DFT results

| compound | space group | case | method | remark | result |
|---|---|---|---|---|---|
| hexagonal SrHOI | P6₃mc | tellurium incorporated on the iodine sublattice, 1 in 8 | r2SCAN | - | substitution energy 2.34 eV |
| cubic BaPbHfNbO₆ | F4̄3m | - | r2SCAN | doubtful: the cell and its end members may not have kept one structure | energy of mixing from Ba2HfNbO6 and Pb2HfNbO6 in the Fm-3m structure 1.679 meV/atom |
| YAu2Ga2 | P4/nmm | (100) surface, 6.4 Å film | PBEsol | - | work function 4.34 eV |
| rhombohedral Ge₄S₂SeTe | R3m | (112̄0) slab, 7.8 Å film | HSE06 | - | electron affinity 3.74 eV |
| monoclinic MgAgCl₃ | P2₁/m | (001) slab, 17.7 Å film | BEEF-vdW | - | ionization energy 6.75 eV |
| hexagonal YbCuSb | P6₃mc | (112̄0) slab, 4.5 Å film | r2SCAN | 4f levels left out | electron affinity 3.09 eV |
| rhombohedral Hf₄VC₅ | R3̄m | neutral vanadium antisite on the hafnium site (site 2 of 2), 30-atom cell, from the pure elements | r2SCAN | - | formation energy 1.75 eV |
| triclinic Sn₂GeSi₉ | P1 | indium incorporated on the tin sublattice (next to 2 Ge and 2 Si), 1 in 4 | PET-OMAD-S (machine-learned potential) | - | substitution energy 0.38 eV |